Simulation summary

## short-circuited NiSi2(001)/wz-AlN(0001)/NiSi2(001) heterostructure with each electrode terminated by its Si plane, 8 cation planes thick, fluorite-type NiSi2 strained to fit the film, abrupt single-domain model, planes counted from the interface that the polarization points away from
r²SCAN+rVV10 results
remark: not checked against measurements; an electrode reconstructed
mean cation Bader charge in cation plane 1: 2.39 e
mean cation Bader charge in cation plane 2: 2.39 e
mean cation Bader charge in cation plane 3: 2.40 e
mean cation Bader charge in cation plane 4: 2.40 e
mean cation Bader charge in cation plane 5: 2.40 e
mean cation Bader charge in cation plane 6: 2.40 e

## MFM capacitor at V = 0 (film: Pca21 Hf0.5Zr0.5O2 (001), both electrodes: Mo (110)), 8 cation planes thick, ordered alloy, bcc Mo strained to fit the film, abrupt single-domain model, polarization counted from cubic fluorite, polarized from bottom to top, with one O vacancy between cation planes 7 and 8 from the bottom, on a site that is fourfold in the bulk, one per 79 Å², neutral cell, planes counted from the interface that the polarization points away from
r²SCAN+rVV10 results
remark: not checked against measurements
mean cation Bader charge in cation plane 1: 2.45 e
mean cation Bader charge in cation plane 2: 2.67 e
mean cation Bader charge in cation plane 3: 2.67 e
mean cation Bader charge in cation plane 4: 2.67 e
mean cation Bader charge in cation plane 5: 2.67 e
mean cation Bader charge in cation plane 6: 2.67 e

## MFM capacitor at V = 0 (film: Pca21 Hf0.5Zr0.5O2 (001), both electrodes: W (110)), 8 cation planes thick, ordered alloy, bcc W strained to fit the film, abrupt single-domain model, polarization counted from cubic fluorite, with 1/2 H added for each outermost cation at its top interface, polarized away from the top interface, planes counted from the interface that the polarization points away from
r²SCAN+rVV10 results
remark: not checked against measurements
mean cation Bader charge in cation plane 1: 2.50 e
mean cation Bader charge in cation plane 2: 2.67 e
mean cation Bader charge in cation plane 3: 2.67 e
mean cation Bader charge in cation plane 4: 2.67 e
mean cation Bader charge in cation plane 5: 2.67 e
mean cation Bader charge in cation plane 6: 2.67 e

## a shorted capacitor of wurtzite Al0.67Sc0.33N (0001) between Pt(111) electrodes, 8 cation planes thick, ordered alloy with zigzag chains of the rarer cation, fcc Pt strained to fit the film, abrupt single-domain model, with 1/3 H added for each outermost cation at its top interface, polarized toward the top interface, planes counted from the interface that the polarization points away from
r²SCAN+rVV10 results
remark: not checked against measurements
mean cation Bader charge in cation plane 1: 2.23 e
mean cation Bader charge in cation plane 2: 2.23 e
mean cation Bader charge in cation plane 3: 2.22 e
mean cation Bader charge in cation plane 4: 2.23 e
mean cation Bader charge in cation plane 5: 2.23 e
mean cation Bader charge in cation plane 6: 2.23 e

## MFM capacitor at V = 0 (film: Pca21 Hf0.5Zr0.5O2 (111), both electrodes: Ru (0001)), 6 cation planes thick, ordered alloy, hcp Ru strained to fit the film, abrupt single-domain model, polarization counted from cubic fluorite, with La in place of all the outermost cations and 1/2 O removed for each outermost cation at its top interface, polarized toward the top interface, planes counted from the interface that the polarization points away from
r²SCAN+rVV10 results
remark: not checked against measurements
mean cation Bader charge in cation plane 1: 2.57 e
mean cation Bader charge in cation plane 2: 2.67 e
mean cation Bader charge in cation plane 3: 2.67 e
mean cation Bader charge in cation plane 4: 2.67 e
mean cation Bader charge in cation plane 5: 2.67 e
mean cation Bader charge in cation plane 6: 1.94 e

## TiB2(0001)/w-Al0.75Sc0.25N(0001)/TiB2(0001) junction in short circuit with B termination of both electrodes, 8 cation planes thick, ordered alloy with zigzag chains of the rarer cation, AlB2-type TiB2 strained to fit the film, abrupt single-domain model, planes counted from the interface that the polarization points away from
r²SCAN+rVV10 results
remark: not checked against measurements; the electrode is strained by up to 6.8%
mean cation Bader charge in cation plane 1: 2.26 e
mean cation Bader charge in cation plane 2: 2.26 e
mean cation Bader charge in cation plane 3: 2.26 e
mean cation Bader charge in cation plane 4: 2.26 e
mean cation Bader charge in cation plane 5: 2.26 e
mean cation Bader charge in cation plane 6: 2.26 e

## short-circuited NiSi2(111)/wz-Al0.67Sc0.33N(0001)/NiSi2(111) heterostructure with each electrode terminated by its Si plane, 8 cation planes thick, ordered alloy with zigzag chains of the rarer cation, fluorite-type NiSi2 strained to fit the film, abrupt single-domain model, polarized from bottom to top, with one N moved from the film's outermost layer into the electrode at the top interface, one per 83 Å², neutral cell, planes counted from the interface that the polarization points away from
r²SCAN+rVV10 results
remark: not checked against measurements
mean cation Bader charge in cation plane 1: 2.22 e
mean cation Bader charge in cation plane 2: 2.23 e
mean cation Bader charge in cation plane 3: 2.23 e
mean cation Bader charge in cation plane 4: 2.23 e
mean cation Bader charge in cation plane 5: 2.23 e
mean cation Bader charge in cation plane 6: 2.22 e

## shorted FeCAP made of (001)-oriented Pca21 Hf0.5Zr0.5O2 and (100)-oriented, oxygen-terminated IrO2 electrodes, 8 cation planes thick, ordered alloy, rutile IrO2 strained to fit the film, abrupt single-domain model, polarization counted from cubic fluorite, polarized from bottom to top, with one O vacancy in the outermost layer at the bottom interface, one per 79 Å², neutral cell, planes counted from the interface that the polarization points away from
r²SCAN+rVV10 results
remark: not checked against measurements; the film became distorted at an interface
mean cation Bader charge in cation plane 1: 2.64 e
mean cation Bader charge in cation plane 2: 2.67 e
mean cation Bader charge in cation plane 3: 2.67 e
mean cation Bader charge in cation plane 4: 2.67 e
mean cation Bader charge in cation plane 5: 2.67 e
mean cation Bader charge in cation plane 6: 2.67 e

## a shorted capacitor of polar (Pca21) Hf0.5Zr0.5O2 (111) between Ir(111) electrodes, 4 cation planes thick, ordered alloy, fcc Ir strained to fit the film, abrupt single-domain model, polarization counted from cubic fluorite, planes counted from the interface that the polarization points away from
r²SCAN+rVV10 results
remark: not checked against measurements
mean cation Bader charge in cation plane 1: 2.60 e
mean cation Bader charge in cation plane 2: 2.67 e
mean cation Bader charge in cation plane 3: 2.67 e
mean cation Bader charge in cation plane 4: 2.55 e

## a shorted capacitor of polar (Pca21) Hf0.5Zr0.5O2 (001) between Si-ended MoSi2(001) electrodes, 8 cation planes thick, ordered alloy, tetragonal MoSi2 strained to fit the film, abrupt single-domain model, polarization counted from cubic fluorite, polarized from bottom to top, with one O moved from the film's outermost layer into the electrode at the top interface, one per 53 Å², neutral cell, planes counted from the interface that the polarization points away from
r²SCAN+rVV10 results
remark: not checked against measurements
mean cation Bader charge in cation plane 1: 2.54 e
mean cation Bader charge in cation plane 2: 2.67 e
mean cation Bader charge in cation plane 3: 2.67 e
mean cation Bader charge in cation plane 4: 2.67 e
mean cation Bader charge in cation plane 5: 2.67 e
mean cation Bader charge in cation plane 6: 2.67 e

## short-circuited metal-ferroelectric-metal capacitor with (001)-oriented Pca21 Hf0.5Zr0.5O2 and VN(110) electrodes, 8 cation planes thick, ordered alloy, rock-salt VN strained to fit the film, single domain, polarization counted from cubic fluorite, planes counted from the interface that the polarization points away from
r²SCAN+rVV10 results
remark: not checked against measurements; the electrode is strained by up to 6.4%; an electrode reconstructed; an interface reacted
mean cation Bader charge in cation plane 1: 2.59 e
mean cation Bader charge in cation plane 2: 2.66 e
mean cation Bader charge in cation plane 3: 2.67 e
mean cation Bader charge in cation plane 4: 2.67 e
mean cation Bader charge in cation plane 5: 2.67 e
mean cation Bader charge in cation plane 6: 2.67 e

## a shorted capacitor of polar (Pca21) HfO2 (111) between Al(111) electrodes, 6 cation planes thick, fcc Al strained to fit the film, abrupt single-domain model, polarization counted from cubic fluorite, planes counted from the interface that the polarization points away from
r²SCAN+rVV10 results
remark: not checked against measurements
mean cation Bader charge in cation plane 1: 2.59 e
mean cation Bader charge in cation plane 2: 2.66 e
mean cation Bader charge in cation plane 3: 2.66 e
mean cation Bader charge in cation plane 4: 2.66 e
mean cation Bader charge in cation plane 5: 2.66 e
mean cation Bader charge in cation plane 6: 2.49 e